Computed values

crystal & space group & system & theory & remark & result \\
\hline
Y2WMo & P4mm & - & PBEsol+DMFT & - & computed E$_{gap}$ 0.00 eV \\
SrZn$_{2}$Y & Fm$\bar{3}$m & - & r2SCAN meta-GGA & - & heat of formation -0.20 eV atom⁻¹ \\
Y6Zn2AlIn3 & I4mm & - & r2SCAN meta-GGA & - & lowest zone-center optical phonon frequency (negative if imaginary) 68.59 cm⁻¹ \\
Na$_{3}$LiSn$_{2}$O$_{6}$ & P1 & - & DFT (PBEsol) & - & ε$_{s}$ 7.3 \\
Ti2ZnN & P63/mmc & +1.2% uniaxial strain along [1-100] & MACE-MPA-0 (machine-learned potential) & - & lowest zone-center optical phonon frequency (negative if imaginary) 69.37 cm⁻¹ \\
HfAu & P4/mmm & - & AM05 & - & in-plane ρ$_{0}$ × λ (⊥ c) 5.486 10⁻¹⁶ Ω m²; product of resistivity and electron mean free path along the c direction 8.581 10⁻¹⁶ Ω m² \\
ScGe$_{2}$SbSeS$_{4}$ & Cm & - & HSE06 hybrid DFT & - & highest Γ-point phonon frequency of the simulation cell 328.8 cm⁻¹ \\
LiLaS$_{2}$ & R3m & - & PET-MAD-S 1.6 (machine-learned potential) & without LO-TO splitting & highest optical phonon frequency at Γ 293 cm⁻¹ \\
PdAuAgIn & I$\bar{4}$m2 & - & r2SCAN meta-GGA & - & lowest zone-center optical phonon frequency (negative if imaginary) 86.25 cm⁻¹ \\
α-cristobalite germanium dioxide & - & uniaxial strain ∥ [100]: +0.75% & DFT (PBEsol) & - & elastic strain energy 0.104 meV atom⁻¹; uniaxial stress (tension positive) 0.299 GPa \\
Ga$_{3}$Al$_{5}$As$_{4}$Bi$_{4}$ & R3m & - & PET-OMAD-S (machine-learned potential) & - & elastic stiffness coefficient c$_{44}$ 22.73 GPa; isotropic Poisson ratio (VRH) 0.293; isotropic aggregate V$_{P}$ 3.807 km/s; transverse acoustic velocity v$_{T}$ in polycrystalline form 2.059 km/s; Debye temperature derived from elastic moduli 227.7 K \\
CaPdTe & F$\bar{4}$3m & - & WC & - & computed E$_{gap}$ 0.00 eV \\
In$_{2}$S$_{2}$BrI & Cm & - & r²SCAN+D3(BJ) & - & conduction-band effective mass 0.26 m_e \\
Ge$_{5}$S$_{2}$Se$_{2}$Te & R3m & - & PET-OMat-S (machine-learned potential) & - & elastic stiffness coefficient c$_{44}$ 27.13 GPa; isotropic Poisson ratio (VRH) 0.259; isotropic aggregate V$_{P}$ 3.527 km/s; transverse acoustic velocity v$_{T}$ in polycrystalline form 2.010 km/s; Debye temperature derived from elastic moduli 231.7 K \\
AgBiO2 & C2/m & - & HSE06 hybrid DFT & - & heat of formation -0.70 eV atom⁻¹ \\
Sc$_{2}$Au$_{2}$CuAg & I4/mmm & - & DFT (PBEsol) & - & cell volume per atom 17.1 Å³/atom \\